compound & case & method & remark & log10(r$_{net}$ / s⁻¹) per site at 150 °C, competing reactions neglected & log10(r$_{net}$ / s⁻¹) per site at 250 °C, competing reactions neglected & log10(r$_{net}$ / s⁻¹) per site at 350 °C, competing reactions neglected & log10(r$_{net}$ / s⁻¹) per site at 450 °C, competing reactions neglected \\
\hline
amorphous SiO2 with 4.1 OH per nm² & reaction phenol → OPh* + H* (by O-H scission, opening one of the surface's Si-O bonds), 1.45 nm² cell, gas at 10 Pa & transition-state theory on rev-vdW-DF2//r²SCAN+rVV10 & this method missed its lab check on sticking probabilities; a lower path may exist; one patch of a glass that a learned potential made; the adsorbed and transition states count from slightly different forms of the surface; the product can fall back, so it assumes a further step that takes 1 s; the slab has a lower form; with estimated vibrations & -6.3 & -6.8 & -7.9 & -8.7 \\